Calculated properties

| crystal | space group | system | method | result | measured |
|---|---|---|---|---|---|
| Cu3Ni2 | R-3m | platinum substituting for nickel, 7.14% Pt doping | GGA-PBEsol | lattice constant a 2.493 Å; lattice constant c 30.68 Å; mean distance from the doped site to its 12 nearest neighbours 2.538 Å; change in volume per atom 1.440 % | - |
| SnPbSb2 | P-6m2 | - | LDA | lattice constant a 5.148 Å; lattice constant c 6.076 Å; density 6.782 g/cm³; mean distance to the nearest neighbour 2.972 Å; shortest distance between two atoms 2.972 Å | - |
| chalcopyrite CdGeAs2 | - | - | r²SCAN | lattice constant a 5.984 Å; lattice constant c 11.30 Å; density 5.494 g/cm³; mean distance to the nearest neighbour 2.498 Å; shortest distance between two atoms 2.447 Å | a = 5.943 Å, density = 5.6 g/cm³ (chalcopyrite, pycnometric) |
| 2H-MoS2 | P63/mmc | at a (0001) biaxial strain of +2.4% | PBE+D3(BJ) | lattice constant a 3.224 Å; lattice constant c 11.97 Å | unstrained MoS2 (2H, P63/mmc): a = 3.15, c = 12.3 Å |
| ordered Sc0.75In0.25N | R-3m | oxygen substituting for nitrogen (next to 3 In and 3 Sc), 6.25% O doping | GGA-PBEsol | lattice constant a 3.200 Å; lattice constant c 31.18 Å; mean distance from the doped site to its 6 nearest neighbours 2.315 Å; change in volume per atom -0.146 % | - |
| Ga3AlP4 | Amm2 | - | GGA-PBE | lattice constant a 3.897 Å; lattice constant b 7.788 Å; lattice constant c 11.01 Å | - |
| SnSi4Ge5 | Cm | C substituting for Ge (site 5 of 5), 1 in 15 | GGA-PBEsol | lattice constant a 13.07 Å; lattice constant b 3.937 Å; lattice constant c 9.678 Å; mean distance from the doped site to its 4 nearest neighbours 2.055 Å; change in volume per atom -4.355 % | - |
| Hf2ZrSe4Te2 | C2/m | Sb substituting for Se (next to 2 Hf and 1 Zr), 8.33% Sb | PBE+D3(BJ) | lattice constant a 14.30 Å; lattice constant b 3.766 Å; lattice constant c 9.006 Å; mean distance from the doped site to its 3 nearest neighbours 2.883 Å; change in volume per atom -0.474 % | - |